DFT results

At the r²SCAN+rVV10 level, tetragonal AlInAs₂(112) [zincblende (110)] grown on cubic InSb(110) shows a work of separation of 0.63 J/m², a minimum distance across the interface d_min of 2.65 Å and an interface dipole of 0.23 eV.
At the r²SCAN+rVV10 level, hexagonal MoSe₂(0001) grown on orthorhombic Ba₂ZnSb₂(011) shows a work of separation of 0.38 J/m², a minimum distance across the interface d_min of 3.01 Å and an interface dipole of 0.71 eV.